{"formula": "NaLi2YH6", "sg": "No. 225", "xc": "DFT (PBE)", "magnetic moment [μB/atom]": 0.00}
{"formula": "polonium(IV) oxide", "sg": "No. 225", "xc": "HSE06 hybrid DFT", "calculated least direct gap [eV]": 4.19}
{"formula": "ScMg2Al20", "sg": "No. 65", "xc": "r2SCAN meta-GGA", "volume [Å³/atom]": 16.6}
{"formula": "Th3N3Te2", "sg": "No. 139", "xc": "r2SCAN+rVV10", "calculated least direct gap [eV]": 0.82}
{"formula": "YCuIn", "sg": "No. 189", "xc": "r2SCAN meta-GGA", "magnetic moment [μB/atom]": 0.00}
{"formula": "Th2GaAs", "sg": "P4/mmm", "xc": "r2SCAN meta-GGA", "density [g/cm³]": 9.08, "energy above competing phases [meV/atom]": 62, "cohesive energy [eV/atom]": 5.44, "states at Fermi level [per eV per atom]": 0.42}
{"formula": "(0001)-oriented LaAuSn surface", "sg": "No. 186", "xc": "r2SCAN meta-GGA", "surface energy [J/m2]": 1.13}
{"formula": "NdIrGe3H", "sg": "No. 8", "xc": "r2SCAN meta-GGA", "volume [Å³/atom]": 17.2}
{"formula": "4H-SiC, doped with 10^16.5 cm⁻³ B, grown at 2200 °C with anion share 1", "xc": "VASP (PBEsol)", "log10 of the holes per cm³": 16.31, "acceptor level [eV]": 0.160, "log10 of the solubility per cm³": 20.15, "supersaturation [eV]": -2.00}
{"formula": "titanium orthosilicate", "sg": "No. 141", "xc": "r2SCAN meta-GGA", "magnetic moment [μB/atom]": 0.00}
{"formula": "CaMg", "sg": "No. 221", "xc": "r2SCAN meta-GGA", "density [g/cm³]": 1.71, "energy above competing phases [meV/atom]": 18, "cohesive energy [eV/atom]": 1.98, "states at Fermi level [per eV per atom]": 0.78}
{"formula": "WS2: monolayer WS2 with 3 S removed, structure 6efcfe", "xc": "Our DFT code (PBEsol)", "energy from the start [eV]": -0.12}
{"formula": "InTiSBr5", "sg": "No. 2", "xc": "HSE06 hybrid DFT", "calculated band gap [eV]": 2.63}
{"formula": "BaB2O4", "sg": "Pbcn", "xc": "r2SCAN meta-GGA", "formation energy [eV/atom]": -2.88}
{"formula": "LaThNi4", "sg": "No. 129", "xc": "r2SCAN meta-GGA", "volume [Å³/atom]": 18.0}
{"formula": "10^18.95 cm⁻³ Be-doped BP from growth at 1100 °C and anion share 0.24", "xc": "HSE (25% exact exchange, 33% in cubic BN) defect energies in mass action", "remark": "in holes, at the solubility limit", "log10 of the doping limit per cm³": 18.84}
{"formula": "SiO2 (ATO, 355 K, 1.6 bar)", "case": "pure Xe", "xc": "VASP (rev-vdW-DF2)", "barrier through the crystal [RT]": 0.601, "log10 of the Henry constant in mmol/(g bar)": 1.13}
{"formula": "MgIn2O2Cl4", "sg": "No. 12", "case": "gap: HSE06, wavelength: 589, thickness: 500", "xc": "an independent-particle absorption spectrum (r2SCAN, shifted to HSE06's gap)", "calculated height of the onset of absorption above the band gap [eV]": 0.16, "spread of the onset of absorption between polarisations [eV]": 0.18, "absorption coefficient at 589 nm [per μm]": 0.00, "limiting solar efficiency of a film 500 nm thick [%]": 0.0, "refractive index at 589 nm": 1.85, "birefringence at 589 nm": 0.059}
{"formula": "ZrTa3C4", "sg": "C2/m", "xc": "r2SCAN meta-GGA", "volume [Å³/atom]": 11.5}
{"formula": "Ge grown at 900 °C and doped with Ga to 10^20.58 cm⁻³", "xc": "Our DFT code (r2SCAN)", "remark": "an upper limit", "log10 of the compensating charge per cm³": 12}
{"formula": "InGa(BO3)2", "sg": "No. 148", "xc": "r2SCAN+rVV10", "density-of-states mass of the electrons [mₑ]": 0.51, "electron mass in the lightest direction [mₑ]": 0.43, "electron mass in the heaviest direction [mₑ]": 0.77, "electrons' distance to the next band at their edge [eV]": 2.96, "density-of-states mass of the holes [mₑ]": 12.23, "hole mass in the lightest direction [mₑ]": 1.54}
{"formula": "MoS2–15% MoSe2 solid solution with 10^20.52 cm⁻³ Ti doping, grown at 1100 °C (anion share 0.8)", "xc": "VASP (PBEsol with hybrid band edges)", "remark": "in holes, at the solubility limit", "log10 of the doping limit per cm³": 17.00}
{"formula": "hexagonal molybdenum monophosphide", "xc": "DFT (PBE)", "magnetic moment [μB/atom]": 0.00}
{"formula": "(100)-oriented Os2ZrAl surface", "sg": "No. 225", "xc": "r2SCAN meta-GGA", "surface energy [J/m2]": 2.56}